Simulation summary

crystal	symmetry	method	volume [Å³ per atom]
Ba2TiRuO6	P4/mmm	GGA-PBE	13